Simulation summary

According to HSE06-D3(BJ)//r2SCAN+rVV10, the etch step (*N)2(*NH)Si(SH) + HF(g) → (*N)2(*NH)SiF + H2S(g) (HF replacing SH) on β-Si3N4(0001) with 6.0 NH2 and 6.0 NH per nm² (1.50 nm² cell) has a theoretical initial thin-slab band gap including surface states of 4.36 eV, an E_HOMO − E_vac of the slab before reaction of -5.16 eV, an energy of the lowest unoccupied state of the initial slab, referenced to vacuum of -0.80 eV, a theoretical Eg of the thin slab at the TS, surface states included of 4.32 eV, a theoretical band gap Eg of the thin slab after reaction (surface states included, any gas-phase product removed) of 4.30 eV and a highest occupied energy level of the slab relative to vacuum after the reaction step and removal of any gaseous product of -5.05 eV.
According to HSE06-D3(BJ)//r2SCAN+rVV10, the reaction SnCl4(g) + H* → SnCl3* + HCl(g) (exchange with a surface group; the two bonds swap partners) at a surface Si atom on H:Si(111) surface (1.15 nm² cell) (remark: its k-points omit Γ, so the gap may be too wide) has a theoretical band gap of the thin slab before the reaction step (surface states included) of 1.68 eV, an E_HOMO − E_vac of the slab before the reaction step of -5.24 eV and an E_LUMO of the slab vs. vacuum (before the step) of -3.56 eV.
According to HSE06-D3(BJ)//r2SCAN+rVV10, the etch step (*O)3ZrF + HCl(g) → (*O)2ZrClF···*OH (HCl adding across the Zr-O back bond; Zr in place of the reacting Si atom) on α-cristobalite SiO2(101) slab terminated by 4.9 single Si–OH groups per nm² of surface (1.63 nm² cell) has a theoretical initial thin-slab band gap including surface states of 7.64 eV, an E_HOMO − E_vac of the slab before reaction of -9.11 eV, an energy of the lowest unoccupied state of the initial slab, referenced to vacuum of -1.46 eV, a theoretical Eg of the thin slab at the TS, surface states included of 7.11 eV and a theoretical E_gap (thin slab, incl. surface states, products adsorbed) of 6.84 eV.